Calculated properties

When the (110) surface of ZnSb2O6 (P42/mnm) is calculated with r2SCAN meta-GGA, the ionization potential is 7.59 eV.

When the (0001) Sn2As2Te5 surface (P-3m1) is calculated with r2SCAN+rVV10, the ionization potential is 4.96 eV.